Task: estimate the r2SCAN ΔSCF on r2SCAN+rVV10 geometries result for a Br atom (bonded to Si and Co of the surface) of reacted HBr (split into Br (on Co and Si) and H (on Co)) on CoSi2(111) (bare, Si-Co-Si termination) (surface concentration Γ = 0.91 nm⁻²) (remark: its lab check passed, but had no case like this; other products may be lower).
Answer: bromine 3d5/2 electron binding energy below the Fermi level after calibration against a single experimental peak 68.96 eV

Task: estimate the r2SCAN ΔSCF on r2SCAN+rVV10 geometries result for a Br atom (bonded to H, and to Ru of the surface) of intact adsorbed HBr on pristine RuAl(110) (surface concentration Γ = 1.00 nm⁻²) (remark: its lab check passed, but had no case like this; at best metastable, as a reacted form is lower).
Answer: bromine 3d5/2 electron binding energy below the Fermi level after calibration against a single experimental peak 70.75 eV